DFT results

DFT-HSE06 run on Ba5Bi3O (Fmmm), neutral Bi vacancy (site 2 of 3), 36-atom cell finished: calculated widest gap near the Fermi level = 0.494 eV
optB86b-vdW run on Cu4Zn8Sn (#12), mercury dopant on a zinc site (HgZn) (14-fold site), sublattice concentration 1/16 (remark: doubtful: it includes the strain energy of another functional's geometry) finished: substitution energy = 0.36 eV
r2SCAN-L run on BaRhB (#129) (remark: doubtful: it includes the strain energy of another functional's geometry) finished: energy of formation = -0.43 eV per atom
DFT-r2SCAN run on YRu4P2(001) surface (#136), slab thickness = 3.7 Å finished: mean distance to the nearest neighbour = 2.347 Å, distance between the film's outermost nuclei = 2.066 Å, shortest distance between two atoms = 2.259 Å
DFT-r2SCAN run on Sc8As3Se4 (#12), aluminum dopant on an arsenic site (AlAs) (site 2 of 2), sublattice concentration 1/6 finished: substitution energy = 3.28 eV
HSE06+D3(BJ) run on Ti2Sn3S6Se4 (#12), two-dimensional crystal, layer number N = 1 (remark: doubtful: it includes the strain energy of another functional's geometry) finished: energy of formation = -0.67 eV per atom
DFT-r2SCAN run on CaAgAl6 (P4/mmm) finished: density of states within about 0.4 eV of the Fermi level = 0.226 states/eV per atom
vdW-DF-cx run on KLiHgF6 (#149) finished: bulk modulus = 24 GPa
DFT (LDA) run on CsNa2Bi (#59), germanium dopant on a bismuth site (GeBi), with 12.5% germanium finished: calculated gap between filled and empty levels = 0.000 eV
DFT-HSE06 run on W2TiMoTe8 (#1) finished: density of states within about 0.4 eV of the Fermi level = 0.314 states/eV per atom
vdW-DF run on Ta2Pd4Hg3 (#12) (remark: doubtful: it includes the strain energy of another functional's geometry) finished: energy of formation = -0.05 eV per atom
SOGGA11 run on SnSi5CGe5 (Pmm2) finished: density of states within about 0.4 eV of the Fermi level = 0.168 states/eV per atom
DFT-r2SCAN run on HfAuIn (#187) finished: lattice constant a = 4.683 Å, lattice constant c = 3.149 Å
DFT-PBEsol run on USbTe (P4/nmm), Br substituting for Te, 1 in 8 finished: substitution energy = -0.03 eV
DFT-PBEsol run on CsTcCl6 (R-3m), Rb substituting for Cs, 1 in 4 (remark: doubtful: the average over energy may be far from the value at the Fermi level itself, and can even change the other way) finished: density of states within about 0.4 eV of the Fermi level = 0.860 states/eV per atom
r2SCAN+SOC run on SrMgPtGa2 (Imm2), (100) surface, 8.7 Å film finished: density of states within about 0.2 eV of the Fermi level = 0.618 states/eV per atom